DFT results

Ir on the Ru site (IrRu) in ruthenium silver fluoride (RuAgF₆) (P3̄1c, #163) (1 of 6 replaced) was studied in r2SCAN+rVV10, where its total spin moment ms of the cell equals 17 Bohr magnetons and its maximum local spin moment equals 1.766 Bohr magnetons.
the Ga₃Al₂As₃Sb₂(0 1 0) surface (Cm, #8) (6.2 Å thick layer) was studied in HSE06, where its calculated band gap equals 0.68 eV.
Within r²SCAN, Se on the N site (SeN) in 2H beta-CuCNS (1 of 8 replaced) is found to have a lattice parameter a of 3.794 Å, a length of lattice vector c of 11.11 Å, a mean nearest-neighbor distance dNN of the dopant site of 1.706 Å and a change in average atomic volume of 2.131 %.
Within PBEsol, Au4Cu4Ge (I4/mmm) (remark: without LO-TO splitting) is found to have a highest-frequency Γ mode without LO–TO splitting of 187 cm-1.
S on the Cl site (SCl) in CsClF₂ (C2/m, #12) (1 of 8 replaced) was studied in r²SCAN, where its calculated widest DOS gap near the Fermi level EF equals 1.647 eV.
A neutral Se vacancy defect (VSe) (site 3 of 5) in ordered ZnS₀.₁₂₅Se₀.₈₇₅ (Cm, #8) (32-atom supercell, elemental reference states) was studied in r2SCAN+SOC (remark: doubtful: it includes the strain energy of another functional's geometry), where its ΔEf equals 3.94 eV.
Within r²SCAN, Zn on the Pd site (ZnPd) (site 5 of 5) in MnPd₁₂Au₃ intermetallic (P4/mmm, #123) (1 of 24 replaced) (remark: doubtful) is found to have a total spin moment ms of the cell of 11.37 Bohr magnetons.
The (100) surface of TaRhNiCu (I-4m2) (5.7 Å film) was studied in PBEsol, where its density of states within about 0.2 eV of the Fermi energy equals 0.978 states/eV per atom.